Calculated properties

Formula & Space group & System & Theory & Local spin population from Voronoi analysis [electrons] \\
\hline
monoclinic HfO$_2$ & P2$_1$/c & W$_{Hf}$-Al$_{Hf}$ pair, charge 0, spin 1/2, about C1 symmetry, nucleus: Hf with 7 O at 2.03 to 2.31 Å, 3.49 Å from the atom with the most spin & DD-PBE0 on HSE06 geometries & 0.003 \\